First-principles data

HSE06 hybrid DFT run on vacant O site near the boundary between non-crystalline Y₂O₃ and non-crystalline SiO₂, distance to interface 1 = 4.3 Å, in a-Y₂O₃, Y coordination number 3 (remark: one site in one model; the glass itself may hold the carrier; this method missed its lab check; includes rebonding) finished: ε_vert(+1→0) − E_VBM(a-Y₂O₃) = 5.17 eV, reorganisation energy released in charge state 0 after vertical charge transition from +1 = 0.90 eV, ε_vert(0→+1) − E_VBM(a-Y₂O₃) = 3.22 eV, reorganisation energy released in charge state +1 after vertical charge transition from 0 = 1.05 eV, offset ΔQ of the potential energy minima in the configuration coordinate diagram, +1/0 = 5.9 amu^½ Å